Simulation summary

InGaZnO4 in the amorphous state, O atom (bonded to 2 In and 1 Ga; 3.57 Å from the defect) at interstitial H (charge -1; as H on metal; nearest metals Zn at 1.6 Å, Ga at 1.8 Å, Ga at 2.7 Å, In at 3.1 Å and Ga at 3.3 Å) / r2SCAN meta-GGA (remark: not checked against measurements; a learned potential made the glass; usually not the lowest form at this charge; without the cell's charged background, about 0.2 eV higher per unit of positive charge; with the core hole its sign may differ) / initial-state contribution to the O 1s binding energy shift from the average over O atoms in the defect-free film: 0.34 eV / initial-state ΔBE(O 1s) vs. the same atom without the defect: -0.09 eV